First-principles data

a-SiO2 (4.1 OH/nm²), reaction O-H* + CCTBA → O-Co2(CO)6(C6H10·H)* (CCTBA = dicobalt hexacarbonyl tert-butylacetylene), 1.45 nm² slab cell, gas phase at 10 Pa / transition-state theory on r²SCAN+rVV10 (remark: this method missed its lab check on sticking probabilities; one patch of a glass that a learned potential made; the adsorbed and transition states count from slightly different forms of the surface; the reference surface relaxed to a lower form; the slab has a lower form; with estimated vibrations) / log10 of the prefactor of the reaction from the adsorbed state in s⁻¹ at 250 °C: 12.3 / log10(k/s⁻¹) from the adsorbed state at 250 °C: -1.3
Ru (0001), bare, reaction HfCl4 → HfCl3* + Cl* at a full inhibitor layer of acetylacetone (enol) (bound by Hacac → C5H7O2* + ½ H2; 2.5 per nm²), 1.57 nm² slab cell, gas phase at 10 Pa / transition-state theory on r²SCAN+rVV10 (remark: not checked against measurements; the inhibitors move aside, over an unknown barrier; with estimated vibrations) / log10 of the prefactor of the reaction from the adsorbed state in s⁻¹ at 250 °C: 13.1 / log10(k/s⁻¹) from the adsorbed state at 250 °C: 5.8